Computed values

When a free-standing (111) film of 5 cation layers cut from non-polar orthorhombic (Pbcn) Hf0.5Zr0.5O2 (indexed on a 4.9 × 5.7 × 5.2 Å cell, Hf and Zr in alternate planes, with 2 H2O taken up on each face per 48 Å² cell) is calculated with r2SCAN on r2SCAN+rVV10 geometries (remark: the same calculation in r2SCAN+rVV10 missed its lab check; it may have no barrier to the lower form; only metastable), the surface energy (mean of both faces, relative to the crystal and free H2O at 0 K) is 0.2 J/m².